## cubic Y2O3 (Ia-3), interstitial O, charge +1, spin 1/2, about C1 symmetry, nucleus: Y with 6 O at 2.16 to 2.32 Å, 2.29 Å from the atom with the most spin
DFT-HSE06 results
remark: the isotropic part lacks core polarization
smallest-magnitude principal value of the ⁸⁹Y hyperfine tensor: 3.92 MHz
⁸⁹Y principal hyperfine coupling constant (intermediate in magnitude): 4.10 MHz
⁸⁹Y HFC principal value (largest in magnitude): 4.35 MHz